Calculated properties

Crystal, Symmetry, System, Theory, Density of states within about 0.2 eV of the Fermi level [states/eV per atom]
BiIn2Sr, "Pmmn, #59", "(100) surface, 9.7 Å thin film", HSE, 0.263
Zn2RuSc2, "I4/mmm, #139", "(110) surface, 9.1 Å thin film", GGA-PBEsol, 0.633